{"formula": "MgCdS2", "sg": "P3m1, no. 156", "case": "lattice parameters set to MgCdSe2 values", "xc": "PBE", "avg. NN distance rNN [Å]": 2.616, "average nearest-neighbor distance at the 4-coordinate S site [Å]": 2.637}